DFT results

PBEsol gives Ti₂Sn (P6₃/mmc, #194) (+3.6% shear strain between [1-100] and [0001]) a theoretical electronic band gap of 0.00 eV.
mBEEF predicts that RuGa₂ (Fddd, #70) has a theoretical smallest direct gap of 1.143 eV.
PBEsol gives MoNi₇ (Fm3̄m, #225) (-1.5% biaxial strain in the (001) plane) a mean atomic volume of 10.8 A^3/atom.
r2SCAN gives MgCd₂SSe₂ (Imm2, #44) a bulk modulus B_0 of 54 GPa.
HSE06 predicts that RuRh₃Al₄ (P4/mmm, #123) has a bulk modulus B_0 of 222 GPa.
PBEsol predicts that Pt₂CuAl₄ (I4/mmm, #139) (remark: without LO-TO splitting) has a highest optical phonon frequency at Γ of 339 cm⁻¹.
AM05 gives Rb₃KCu₂P₂ (Pm, #6) (remark: doubtful: it includes the strain energy of another functional's geometry) a heat of formation of -0.24 eV/atom.
r2SCAN predicts that Cr3Sn (Pm-3n) has a heat of formation of 0.50 eV/atom.